{"formula": "cubic GeF₄", "sg": "I-43m", "xc": "r2SCAN", "electronic permittivity by r2SCAN": 1.93}
{"formula": "HfGeO4", "sg": "I41/a", "xc": "r2SCAN", "electronic permittivity by r2SCAN": 4.34}
{"formula": "rhombohedral Na₂Cd₃F₈", "sg": "R-3m", "xc": "r2SCAN", "electronic permittivity by r2SCAN": 2.09}
{"formula": "hexagonal AlAsO₄", "sg": "P6₂22", "xc": "r2SCAN", "electronic permittivity by r2SCAN": 2.32}
{"formula": "half-Heusler ScNiSb", "xc": "r2SCAN", "electronic permittivity by r2SCAN": 16.59}
{"formula": "Ba6SbP3", "sg": "I-42d", "xc": "r2SCAN", "electronic permittivity by r2SCAN": 10.01}
{"formula": "CuN3", "sg": "I41/amd", "xc": "r2SCAN", "electronic permittivity by r2SCAN": 6.74}